First-principles data

[r2SCAN meta-GGA] LiNbPt2 (P4/mmm): N(E) within ~0.2 eV of E_F = 0.589 states/eV per atom
[DFT (PBEsol)] Cs4NiO4 (cesium nickel oxide) (C2/m, monoclinic): N(E) within ~0.2 eV of E_F = 0.845 states/eV per atom, spin polarization near the Fermi level = -99.58 %, largest atomic spin magnetic moment = 0.865 μ_B